{"formula": "K4BaP2", "sg": "R3m", "xc": "r2SCAN+rVV10", "B [GPa]": 22, "modulus of rigidity [GPa]": 11, "modulus of elasticity in tension [GPa]": 28}
{"formula": "Li4Ni3Zn3", "sg": "R3m", "xc": "r2SCAN meta-GGA", "B [GPa]": 81, "modulus of rigidity [GPa]": 32, "modulus of elasticity in tension [GPa]": 85}